First-principles data

Task: estimate the PBEsol ΔSCF on r2SCAN+rVV10 geometries result for a surface Ti atom (bonded to 8 Si, and to S of the adsorbate; level with the adsorbate-free surface's top heavy atom) beside intact adsorbed thiophene on bare (001) surface of C54-TiSi₂ (coverage 0.64 per nm²) (remark: its lab check passed, but had no case like this; the thin slab distorts; the surface is metastable, as it has a lower form).
Answer: binding energy offset of the titanium 2p3/2 photoemission peak from the substrate's own peak 0.47 eV

Q: What does RPBE ΔSCF on r2SCAN+rVV10 geometries give for a surface Ti atom (bonded to 5 N, and to O of the adsorbate; 0.3 Å above the adsorbate-free surface's top heavy atom; one of 3 alike) beside the adsorbed product of the step RuO4 → RuO3* + O* on clean TiN(100) surface (coverage 0.86 per nm²) (remark: its lab check passed, but had no case like this; may be in another magnetic state; the product may have lower forms)?
A: The binding energy offset of the titanium 2p3/2 photoemission peak from the substrate's own peak is 0.41 eV.

Task: estimate the PBEsol ΔSCF on r2SCAN+rVV10 geometries result for a surface Ti atom (bonded to 4 O, and to S of the adsorbate; 1.5 Å below the adsorbate-free surface's top heavy atom) beside the adsorbed product of the step OH* + EtSH → SEt* + H2O on hydroxylated anatase TiO₂ (001) facet with 4.7 singly coordinated OH groups per nm² (coverage 0.78 per nm²) (remark: its lab check passed, but had no case like this; the real surface's full reconstruction is left out; the product may have lower forms; less sure for a transition metal in a compound).
Answer: binding energy offset of the titanium 2p3/2 photoemission peak from the substrate's own peak -0.63 eV

Q: What does HSE06 ΔSCF on r2SCAN+rVV10 geometries give for a Ti atom (bonded to 4 F, and to 2 O of the surface) of intact adsorbed TiF4 on amorphous SiO2 with 4.1 OH per nm² (coverage 0.69 per nm²) (remark: not checked against measurements; one small patch, and a learned potential made the glass; the surface is metastable, as it has a lower form; less sure, as electrons probably drifted into a level that the hole pulls down; less sure for a transition metal in a compound)?
A: The Ti 2p3/2 core-level shift with respect to Ti bound to 4 F atoms in gaseous TiF₄ is -1.78 eV.

Task: estimate the RPBE ΔSCF on r2SCAN+rVV10 geometries result for a Ti atom (bonded to 4 I, and to O and 2 Ru of the surface) of intact adsorbed TiI4 on Ru(0001) with a quarter monolayer of atomic oxygen adsorbed at hcp hollows in a (2×2) arrangement (coverage 0.99 per nm²) (remark: not checked against measurements; partly dissociated, with a bond stretched by over 18%; at best metastable, as a reacted form is lower; a bond of the surface opens; less sure for a transition metal in a compound).
Answer: core-level Ti 2p3/2 binding-energy shift (relative to Ti bonded to 4 I in gaseous titanium tetraiodide, after adding the adsorbate-free surface's work function) -2.91 eV

Task: estimate the PBEsol ΔSCF on r2SCAN+rVV10 geometries result for a Ti atom (bonded to 12 C) of gaseous bis(cyclopentadienyl)dimethyltitanium (TiCp2Me2) (isolated molecule) (remark: less sure for a transition metal in a compound).
Answer: Ti 2p3/2 core-level shift with respect to Ti bound to 4 Cl atoms in gaseous TiCl₄ -3.56 eV